rutile HfO2 (at 9 GPa) was studied in vdW-DF-cx (remark: doubtful: it includes the strain energy of another functional's geometry), where its H − H_fluorite equals 112.4 meV per atom. baddeleyite-type TiO2 [P21/c] (at 6 GPa) was studied in SevenNet-0+D3(BJ) (machine-learned potential), where its H − H_fluorite equals -119.0 meV per atom.